Calculated properties

r2SCAN with semicore states run on amorphous In-Ga-Zn oxide (In:Ga:Zn = 5:1:3), O atom (bonded to 3 In and 1 Zn at 2.00 to 2.25 Å), defect-free, quenched sample 5 (remark: such values missed their lab check; a learned potential made the glass) finished: ¹⁷O quadrupolar coupling constant C_Q = 4.81 MHz
r²SCAN run on AlTi (space group P4/mmm, tetragonal), L10 structure, in compression along [110], other stresses relaxed finished: effective elastic modulus of the slowest sound wave at a compressive strain of 12% = 0.4 GPa
r²SCAN run on zinc-blende InP (space group F-43m), Mg on In's site next to P on In's site, charge +1, Cs symmetry, local vibrational mode: the 6th highest of 12 found about its light atoms, mostly of atoms other than the defect's P and Mg, in a phonon gap (remark: its lab check passed, but had no case like this; further local modes may be missing) finished: change in harmonic vibrational wavenumber when magnesium-26 replaces magnesium-24 in the defect center = -0.8 cm^-1
optB86b-vdW on r2SCAN geometries run on Ta2C (space group P-3m1, trigonal), vacancy-assisted Fe migration, on Ta's site, paired with a vacancy of Ta finished: magnetic moment of Fe at the transition state = 1.46 μ_B
HSE06 run on defect complex V_O + 2 F near the heterointerface of an amorphous HfO2 film on amorphous SiO2, 2.7 Å into the amorphous HfO2 from interface 1 (remark: one site in one model; a metastable level; involves a charge at which the stack's own anions bond to each other; this method missed its lab check) finished: (+2/+1) charge transition level above the VBM of amorphous HfO2 = 2.42 eV
HSE06-D3(BJ)//r2SCAN+rVV10 run on clean La2O3(0001) (hexagonal polymorph), etch step SOCl2(g) → Cl (on 2 La) + SOCl (on 1 La and 1 O), with the surface's La-O formed (SOCl2 breaking its S-Cl bond), 1.20 nm² cell finished: calculated thin-slab energy gap before the reaction step, taking surface states into account = 5.38 eV, highest occupied orbital energy of the initial slab on the absolute vacuum scale = -6.45 eV, lowest unoccupied level of the slab relative to the vacuum level before reaction = -1.07 eV, calculated gap between the highest occupied and lowest unoccupied levels of the thin slab with adsorbed products, including surface states = 4.58 eV
optB88-vdW//rev-vdW-DF2 run on reaction TaCp2(NH)* → TaCp2* + NH* on N-terminated ε-TaN(10-11) (remark: this method puts whole depositions too far uphill) finished: reaction energy for separately adsorbed reactants and products = -0.43 eV
r²SCAN run on low-density amorphous InGaZnO4 (5.24 g/cm³), nearest metal to an H on metal at an O vacancy holding one H (charge -1; with two electrons trapped on metals) (remark: such values missed their lab check; a learned potential made the glass; some sites may ionize in a larger cell; most sites are probably less stable than at charge +1) finished: site-averaged magnitude of the ⁶⁷Zn NMR quadrupolar coupling C_Q (12 such Zn sites) = 25.7 MHz, ⁶⁷Zn C_Q magnitude (min of 12 Zn sites) = 13.3 MHz, maximum magnitude of the ⁶⁷Zn quadrupolar coupling constant C_Q over 12 sites where that atom is Zn = 51.8 MHz, standard deviation (1σ) of the magnitude of the ⁶⁷Zn quadrupolar coupling constant C_Q over 12 Zn sites = 11.4 MHz, size of the quadrupole coupling C_Q of ⁶⁷Zn, mean over the 3 sites where it's bonded to 2 O and 1 H = 30.7 MHz, size of the quadrupole coupling C_Q of ⁶⁷Zn, mean over the 9 sites where it's bonded to 3 O and 1 H = 24.0 MHz
r2SCAN+rVV10 run on single F atom adsorbed on monolayer 1T-PtSe2 (remark: may depend on the cell and k-mesh) finished: nearest-neighbor Se distance at the saddle point of the minimum-barrier hop = 2.27 Å, height above the topmost atom of the clean surface at the saddle point of the lowest-barrier hop = 1.22 Å, q_Bader at the saddle point of the easiest hop = -0.64 e, Hirshfeld spin moment (absolute value) of the diffusing adatom at the top of the lowest hopping barrier = 0.00 μ_B
ωB97M-V/SMD//B3LYP-D4 run on aqueous cleavage of the Si-N bond of Si(OPO(OH)2)(OH)2-NHSiH3 (a cluster model of nitride in phosphoric acid) by H2F3⁻, 3 further explicit waters, etchant at 1 mol/L, associative path (remark: this method missed its lab check; ωB97M-V's Si-N barriers are far below those from measured etch rates) finished: ΔE‡_elec(gas) contribution to ΔG‡ (25 °C) = 34.6 kJ/mol, continuum solvation term of the activation Gibbs energy ΔG‡ at 25 °C = -18.2 kJ/mol, contribution of the zero-point energy change to the free energy of activation at 25 °C = -0.6 kJ/mol, finite-temperature enthalpy correction to the Gibbs free energy barrier (without ZPVE) at 25 °C = 0.1 kJ/mol, entropic barrier −TΔS‡ at 25 °C = 1.5 kJ/mol
r2SCAN with half a core hole run on amorphous In-Ga-Zn-O (In:Ga:Zn = 2:1:3), O atom (of a hydroxyl; neighbours Zn at 2.01 Å (which has 5 O), Zn at 2.01 Å (4 O), Zn at 2.02 Å (4 O); H at 0.971 Å; 0.97 Å from the defect) at interstitial H (charge +1; as a hydroxyl; nearest metals Zn at 2.2 Å, Zn at 2.4 Å, Zn at 2.4 Å, Zn at 2.5 Å and Zn at 3.2 Å), 1 eV broadening, energy scale calibrated to ZnO's measured peak (remark: not checked against measurements; a learned potential made the glass; includes a lasting rearrangement of the glass) finished: O K-edge absorption cross section at the 1st of 2 peaks = 0.74 Mb, X-ray absorption cross-section σ at the 2nd of 2 O K-edge peaks = 1.32 Mb
r2SCAN+rVV10 run on amorphous Si2N2O with 1.7 NH2, 3.4 OH and 3.4 NH per nm², after adsorbing 6.8 HF per nm², 1.18 nm² cell (remark: a rebuilt layer, which a real surface needn't reach; one patch of a glass that a learned potential made; the starting surface has a lower form) finished: mean net Bader charge before modification, lifted surface N atoms bonded to 2 added H atoms = -2.00 e, mean Bader charge after the modification, lifted surface N bonded to 2 H of the added atoms = -1.11 e